Computed values

1. amorphous In-Ga-Zn-O (In:Ga:Zn = 1:4:1), Ga atom (with a share of the trapped electrons; neighbours O at 1.88, 1.90 and 1.91 Å; nearest metal Ga at 2.44 Å; 2.62 Å from the defect) at an O vacancy holding one H (charge -1; as H on metal; the missing O was bonded to 1 In, 2 Ga and 1 Zn; nearest metals Ga at 1.7 Å, Zn at 2.1 Å, In at 2.3 Å, Ga at 2.6 Å and Ga at 3.4 Å): LAK on r²SCAN geometries (remark: such values missed their lab check; a learned potential made the glass; metals trap two of the electrons, and in HSE06 such forms are almost never as stable as charge +1; includes a lasting rearrangement of the glass) NQCC C_Q for Ga-71 -17.6 MHz, electric field gradient asymmetry parameter 0.80
2. In-Ga-O in the amorphous phase (In:Ga at. ratio 1:1), O atom (bonded to 3 Ga; 3.33 Å from the defect) at interstitial H (charge -1; as a hydroxyl; nearest metals Ga at 2.3 Å, Ga at 2.5 Å, In at 2.5 Å, In at 3.2 Å and In at 3.2 Å): HSE06 on r²SCAN geometries (remark: such values missed their lab check; a learned potential made the glass; metals trap two of the electrons, and in HSE06 such forms are almost never as stable as charge +1; includes a lasting rearrangement of the glass) ¹⁷O quadrupole coupling C_Q (eQV_zz/h) 6.94 MHz
3. gaseous TeF, name: tellurium monofluoride: binary-encounter-Bethe (BEB) theory on Hartree-Fock orbitals with an ωB97M-V threshold (remark: this method missed its lab check) total electron-impact ionization cross section at the peak 5.54 Å²
4. Hf-O bond of Hf(OH)₃-OZr(OH)₃ (model cluster of doped or mixed HfO₂) cleaved in water by H₃PO₄, 3 further explicit waters, etchant at 1 mol/L, a path on which the metal first binds the new group: LC-ωPBE-D3(BJ)/SMD//B3LYP-D4 (remark: this method missed its lab check; the metal has fewer neighbors than in many solids, so may react far more easily than its film; the metal may hold too few waters; ωB97M-V's barriers on metals are below measured ones; forms with a further bridge, which can be much lower, were left out) overall free-energy barrier ΔG‡ (25 °C, largest climb from the reactants or any earlier minimum, even an off-pathway one) 61.0 kJ mol⁻¹, log10 of the per-bond transition state theory rate in s⁻¹ at 25 °C in 1 M etchant 2.1